Calculated properties

Compound; Space group; Method; Result
monoclinic Ag1 Te1; C2/m; r2SCAN+rVV10; "mean Ag Bader volume 19.1 Å3; mean Te Bader volume 31.7 Å3"
LiP; P21/c; DFT (r2SCAN); "mean Li Bader volume 3.7 Å3; mean P Bader volume 27.6 Å3"
tetragonal C1 Sc1 Y2 Zn1; P4/mmm; DFT (r2SCAN); "mean Y Bader volume 17.6 Å3; mean Sc Bader volume 13.5 Å3; mean Zn Bader volume 39.5 Å3; mean C Bader volume 19.4 Å3"
monoclinic F4 V1; P21/c; r2SCAN+U+rVV10; "mean V Bader volume 6.6 Å3; mean F Bader volume 13.4 Å3"
monoclinic Na(CH4ON2)Cl·H2O; C2; r2SCAN+rVV10; "mean Na Bader volume 8.5 Å3; mean C Bader volume 4.2 Å3; mean O Bader volume 18.6 Å3; mean N Bader volume 17.9 Å3; mean H Bader volume 2.9 Å3; mean Cl Bader volume 34.4 Å3"
monoclinic Eu1 Np1 O4; C2/c; r2SCAN+U; "mean Eu Bader volume 14.3 Å3; mean Np Bader volume 15.0 Å3; mean O Bader volume 12.8 Å3"
Be3N2; Ia-3; DFT (r2SCAN); "mean Be Bader volume 1.4 Å3; mean N Bader volume 14.5 Å3"
Sc2ZrRh; Imm2; DFT (r2SCAN); "mean Sc Bader volume 13.2 Å3; mean Zr Bader volume 24.4 Å3; mean Rh Bader volume 30.8 Å3"